Calculations on orthorhombic Ta3N5 with r2SCAN+rVV10 yield a modulus of elasticity in shear of 109 GPa and a Young's modulus of elasticity of 286 GPa.

Calculations on Na2NbSbO6 in P21/c with r2SCAN yield a modulus of elasticity in shear of 104 GPa and a Young's modulus of elasticity of 251 GPa.

With r2SCAN, we obtain for AcAl3 in P63/mmc a modulus of elasticity in shear of 38 GPa and a Young's modulus of elasticity of 95 GPa.

With r2SCAN, we obtain for Y2Pb3O2 in I4/mmm a modulus of elasticity in shear of 35 GPa and a Young's modulus of elasticity of 89 GPa.

Calculations on TeSe3O in P1 with r2SCAN+D4 yield a modulus of elasticity in shear of 10 GPa and a Young's modulus of elasticity of 24 GPa.

Calculations on La5Ni2Si3 in P63/m with r2SCAN yield a modulus of elasticity in shear of 22 GPa and a Young's modulus of elasticity of 60 GPa.

Calculations on Cs3Rb3Sr4Nb2O12 in C2/m with r2SCAN+rVV10 yield a modulus of elasticity in shear of 41 GPa and a Young's modulus of elasticity of 104 GPa.

Calculations on Cs7Ca2H11 in I4/mmm with r2SCAN+rVV10 yield a modulus of elasticity in shear of 10 GPa and a Young's modulus of elasticity of 24 GPa.

Calculations on TlFe(BO3)(NO3) in R3 with r2SCAN+U+rVV10 yield a modulus of elasticity in shear of 18 GPa and a Young's modulus of elasticity of 47 GPa.

Calculations on TiRh4SnBi2 in I4/mmm with r2SCAN yield a modulus of elasticity in shear of 22 GPa and a Young's modulus of elasticity of 61 GPa.

Calculations on Na2Pt(OH)6 in P-3 with r2SCAN+rVV10 yield a modulus of elasticity in shear of 23 GPa and a Young's modulus of elasticity of 58 GPa.

With r2SCAN+U, we obtain for MoO3-II in P21/m a modulus of elasticity in shear of 39 GPa and a Young's modulus of elasticity of 90 GPa.

Calculations on Ba5IrPtIn in Ima2 with r2SCAN yield a modulus of elasticity in shear of 12 GPa and a Young's modulus of elasticity of 31 GPa.

With r2SCAN, we obtain for La7Al4B36 in I4/mmm a modulus of elasticity in shear of 115 GPa and a Young's modulus of elasticity of 277 GPa.

Calculations on Ni3GeV4O16 in C2/m with r2SCAN+U yield a modulus of elasticity in shear of 60 GPa and a Young's modulus of elasticity of 150 GPa.

With r2SCAN, we obtain for PtInSn in F-43m a modulus of elasticity in shear of 34 GPa and a Young's modulus of elasticity of 92 GPa.

Calculations on Ta2WCo3Ga2As in C222 with r2SCAN yield a modulus of elasticity in shear of 109 GPa and a Young's modulus of elasticity of 279 GPa.

Calculations on BeAl2Si34C36 in Cm with r2SCAN yield a modulus of elasticity in shear of 194 GPa and a Young's modulus of elasticity of 450 GPa.

Calculations on Ba2Nb4O7 in I4/mmm with r2SCAN yield a modulus of elasticity in shear of 49 GPa and a Young's modulus of elasticity of 124 GPa.

Calculations on Hf3TiC2N2 in R-3m with r2SCAN yield a modulus of elasticity in shear of 192 GPa and a Young's modulus of elasticity of 461 GPa.

Calculations on Ta3Ga2C2 in P-3m1 with r2SCAN yield a modulus of elasticity in shear of 115 GPa and a Young's modulus of elasticity of 288 GPa.

With r2SCAN, we obtain for PdSbTe in P213 a modulus of elasticity in shear of 36 GPa and a Young's modulus of elasticity of 94 GPa.

Calculations on BiTh3N3 in C2/m with r2SCAN yield a modulus of elasticity in shear of 47 GPa and a Young's modulus of elasticity of 124 GPa.

Calculations on Ti6C5 in C2/m with r2SCAN yield a modulus of elasticity in shear of 173 GPa and a Young's modulus of elasticity of 408 GPa.

Calculations on CdRh2Se4 in Fd-3m with r2SCAN+rVV10 yield a modulus of elasticity in shear of 30 GPa and a Young's modulus of elasticity of 82 GPa.

Calculations on Ni2ZnGe3 in R-3m with r2SCAN yield a modulus of elasticity in shear of 38 GPa and a Young's modulus of elasticity of 103 GPa.

With r2SCAN, we obtain for SiC in P3m1 a modulus of elasticity in shear of 187 GPa and a Young's modulus of elasticity of 436 GPa. As measured, SiC (phase not stated) has a shear modulus of 169 GPa (296 K, listed among synthetic fibers) and a Young's modulus of 440 GPa (ceramic, highly dense).

Calculations on Mn5Si2 in P41212 with r2SCAN yield a modulus of elasticity in shear of 77 GPa and a Young's modulus of elasticity of 181 GPa.

Calculations on KB4CN3 in Pmm2 with r2SCAN yield a modulus of elasticity in shear of 59 GPa and a Young's modulus of elasticity of 146 GPa.

Calculations on AgCdVO4 in Pnma with r2SCAN yield a modulus of elasticity in shear of 32 GPa and a Young's modulus of elasticity of 86 GPa.

With r2SCAN, we obtain for Ag8Ir8O27 in R3m a modulus of elasticity in shear of 81 GPa and a Young's modulus of elasticity of 209 GPa.

With r2SCAN+rVV10, we obtain for RbAgZrSeS2 in Cmcm a modulus of elasticity in shear of 22 GPa and a Young's modulus of elasticity of 56 GPa.